Simulation summary

We ran HSE06+D3 on V6O13 [C2/m] and found that its formation enthalpy is -2.40 eV per atom. Experimentally, it has a formation enthalpy of -4420 kJ/mol (298 K).